At the transition-state theory on rev-vdW-DF2//r²SCAN+rVV10 level, the reaction H2O(g) → OH* + H* (dissociative adsorption; OH goes to the Si adatom and H to the Si rest atom) at an adatom and the nearest rest atom (bare Si and bare Si) on clean Si(111)-2×2 with adatoms (1.54 nm² cell) (remark: r2SCAN+rVV10 missed its lab check on barriers) shows a log10(r/s⁻¹) per free site from the gas at 1 Torr and 400 °C of 3.7, a log10(r/s⁻¹) per free site from the gas at 1 Torr and 600 °C of 3.4, a log10(r/s⁻¹) per free site from the gas at 1 Torr and 800 °C of 3.2, a log10(r/s⁻¹) per free site from the gas at 1 Torr and 1000 °C of 3.1, a log_10 k(400 °C) for barrier crossing by the adsorbed reactant (k in s⁻¹) of 11.0 and a log_10 k(600 °C) for barrier crossing by the adsorbed reactant (k in s⁻¹) of 11.0.